{"formula": "thermal ALD of Pt on Pt(111) from Pt(CH3)3Cp, then O2, then H2", "case": "doses: 10 Pa for 2 s then 100 Pa for 10 s then 100 Pa for 10 s, with 5 s purges", "xc": "a mean-field microkinetic model on rev-vdW-DF2 (worse than guessing on published processes)", "remark": "this model missed its lab check; the precursor already loosens a ligand as it lands; the model has no sink for the precursor's carbon, so any that stays limits growth; self-limited growth", "net GPC (Pt, 200 °C) [atoms/nm²]": 1.4, "net GPC (Pt, 300 °C) [atoms/nm²]": 2.1, "net GPC (Pt, 400 °C) [atoms/nm²]": 2.0}